First-principles data

compound & space group & functional & isotropic shear modulus μ (Hill approximation) [GPa] & VRH-averaged elastic modulus E [GPa] & highest zone-center phonon frequency of the computed cell [cm⁻¹] & formation energy referenced to the R3c phases of InGaS$_3$ and AlGaS$_3$ [meV/atom] & Poisson's ratio (Hill) & speed of sound (longitudinal, polycrystalline) [km s⁻¹] \\
\hline
ordered Al$_{0.5}$In$_{0.5}$GaS$_3$ & R3, No. 146 & PET-OMAD-S (machine-learned potential) & 32.02 & 85.71 & 375.5 & 2.155 & 0.338 & 5.587 \\